First-principles data

HSE06 predicts that LiBiSe2 (space group R-3m) has a computed least direct gap of 1.57 eV, a density of 6.46 g/cm³ and an energy above competing phases of -7 meV/atom. an optimally tuned hybrid (PBE-based, with a spin-orbit correction) predicts that SrCdO2 (space group R-3m) has a computed excess of the least direct gap over the band gap, by the optimally tuned hybrid of 0.46 eV. r2SCAN+rVV10 predicts that W<sub>2</sub>Ir<sub>3</sub>B<sub>5</sub> (space group #38) has a density of 15.42 g/cm³, an energy above competing phases of 168 meV/atom, a cohesive energy of 7.32 eV/atom and a states at Fermi level of 0.18 per eV per atom. r2SCAN+rVV10 predicts that MgSnN2 (space group Pna21) has a density of 5.14 g/cm³, an energy above competing phases of -140 meV/atom and a cohesive energy of 4.26 eV/atom. r2SCAN gives the (201) facet of Ca<sub>6</sub>CBi<sub>2</sub> (space group #123) (remark: perhaps lowered by a distortion) a surface energy of 0.8 J/m2. r2SCAN gives SrBi<sub>2</sub>O<sub>4</sub> (space group #12) a formation energy of -1.9 eV/atom. PBEsol gives NaPt<sub>3</sub>O<sub>6</sub> (space group #65) a resistivity at 300 K of a square wire 8 nm wide of 15.6 μΩ cm. r2SCAN predicts that RuOsB4 (space group P-6m2) has a density of 10.31 g/cm³, an energy above competing phases of 16 meV/atom and a states at Fermi level of 0.30 per eV per atom.